At the rigid-ion Morse (force field) level, Zn2SnGeO6 (R3) shows a G<sub>VRH</sub> of 72.01 GPa, a Young's modulus E in the Hill approximation of 188.6 GPa, a largest normal-mode wavenumber at the simulation cell's Brillouin-zone center of 808.7 cm⁻¹ and a ΔH<sub>mix</sub> relative to ZnGeO<sub>3</sub> (R-3) and ZnSnO<sub>3</sub> (R-3) of 9.396 meV atom⁻¹.

According to PET-MAD-S 1.6 (machine-learned potential), orthorhombic intermetallic TaNb<sub>3</sub>Ru<sub>4</sub> (Cmmm) has a G<sub>VRH</sub> of 65.20 GPa and a Young's modulus E in the Hill approximation of 176.9 GPa.

According to PBEsol, monoclinic Y<sub>2</sub>Ga<sub>3</sub>Al<sub>3</sub>N<sub>8</sub> (yttrium gallium aluminum nitride) (Pm) has a V/N of 12.5 Å³/atom.

According to LDA, a neutral Co vacancy defect in tetragonal CoNiSi<sub>4</sub> (cobalt nickel silicide) (P4/mmm) (vs. pure elements, 24 atoms/cell) (remark: doubtful: it includes the strain energy of another functional's geometry) has a defect formation enthalpy ΔH<sub>f</sub> of 3.20 eV.

At the PBE+D3(BJ) level, a P-on-S substitution (next to 3 Mo) in hexagonal MoVS<sub>4</sub> (molybdenum vanadium sulfide) (P-6m2) (1/16 substitution) shows an electronic density of states near the Fermi level (within about 0.4 eV) of 0.403 states/eV per atom, a spin polarization around the Fermi energy of -20.96 %, a total spin magnetic moment of the cell of 3.107 μ_B and a maximum local spin moment of 0.719 μ_B.

According to PBEsol, the (100) surface of HfCoNiSi2 (I-4m2) (3.7 Å film) has a WF of 4.49 eV.

According to PBE, monoclinic HfSn<sub>3</sub>S<sub>4</sub>Se<sub>4</sub> (Pm) (remark: doubtful: the gap is so narrow that the bands may be inverted) has a directional harmonic mean hole mass ⟨1/m<sub>h</sub>*⟩⁻¹ of 0.500 m_e.

At the MACE-MPA-0 (machine-learned potential) level, the (11-20) surface of LiRh (P-6m2) (3.9 Å film) shows a surface energy of 1.57 J/m2.